DFT results

Within HSE06 ΔSCF on r²SCAN+rVV10 geometries, an F atom (bonded to Hf of the surface) of reacted NF3 (split into FNO (with O from the slab, with no bond to the surface) and 2 × F (on Hf)) on hydroxylated m-HfO$_{2}$(-111) with 2.3 terminal OH, 2.3 bridging OH and 2.3 H$_{2}$O per nm² (adsorption density 0.76 nm⁻²) (remark: its lab check passed, but had no case like this; other products may be lower) is found to have a BE(F 1s) relative to E$_{vac}$ of the surface prior to adsorption (single-line experimental calibration) of 688.50 eV.